## AbbA AcB-stacked antiparallel heterobilayer of HfS₂ on GaS, bottom-up stacking notation, uppercase anions, strained into a commensurate 1×1 cell
r2SCAN+rVV10 results
remark: not checked against measurements
E_rel (reference stacking: AbbA BaC): 58.58 meV per unit cell
distance from the top atomic plane of the lower layer to the bottom atomic plane of the upper layer: 3.691 angstrom
electrostatic potential of the top vacuum region relative to the bottom one: -92.7 mV

## an antiparallel bilayer of PtS2 on GaS midway between AbbA BaC and AbbA CbA stacking, sites lettered from the bottom, anions in capitals, strained to a common lattice
r2SCAN+rVV10 results
remark: not checked against measurements
E_rel (reference stacking: AbbA BaC): 14.97 meV per unit cell
distance from the top atomic plane of the lower layer to the bottom atomic plane of the upper layer: 3.212 angstrom
electrostatic potential of the top vacuum region relative to the bottom one: -119.2 mV